With r²SCAN, we obtain for As2BCs3 (110) (space group C2/c, no. 15) (20.2 Å thin film) an ionization energy of 2.6 eV.
With TASK, we obtain for Pb3SSe2 (010) (space group P2_1/m, no. 11) (8.5 Å thin film) an ionization energy of 4.7 eV.